Simulation summary

elementary step *Zn(C2H5) + *H → *Zn + *C2H6 over Ru(0001) / harmonic transition-state theory on optB88-vdW//rev-vdW-DF2 (remark: the same calculation in rev-vdW-DF2 missed its lab check on barriers) / log10(kf/s⁻¹) at 200 °C, per site at unit coverages: -1.1 / log10(kf/s⁻¹) at 300 °C, per site at unit coverages: 1.3 / log10(kf/s⁻¹) at 400 °C, per site at unit coverages: 3.0 / common logarithm of the rate constant of the back reaction in s⁻¹ per site, at 300 °C and unit coverages: 0.2
CH4(a) → CH3(a) + H(a) on the Mo(111) facet / harmonic transition-state theory on RPBE//rev-vdW-DF2 (remark: the reactant is unbound in this method, so this means little) / base-10 logarithm of the forward reaction rate constant in s⁻¹ at 200 °C: 4.9 / base-10 logarithm of the forward reaction rate constant in s⁻¹ at 300 °C: 6.0 / base-10 logarithm of the forward reaction rate constant in s⁻¹ at 400 °C: 6.8